First-principles data

compound & symmetry & system & lab value & method & remark & result \\
\hline
TaWSe4 & P-6m2 & neutral Se vacancy (next to 3 Ta), 24-atom cell, from the pure elements & - & MACE-MPA-0 (machine-learned potential) & doubtful: it includes the strain energy of another functional's geometry & formation energy 2.33 eV \\
WC-type VN & P-6m2 & - & VN (B1, Fm-3m): formation enthalpy -217.3 kJ/mol & DFT-PBE & - & formation energy per atom -1.19 eV atom⁻¹ \\
ordered Ta$_{0.5}$Nb$_{0.5}$As$_{0.5}$P$_{0.5}$ & Pc & - & - & optB88-vdW & doubtful: it includes the strain energy of another functional's geometry & formation energy per atom -0.75 eV atom⁻¹ \\
FeSi-type RuSi & - & neutral Ru$_\text{Si}$ defect, 32-atom host supercell, Si-rich regime & - & PET-OMAD-S (machine-learned potential) & - & formation energy 4.47 eV \\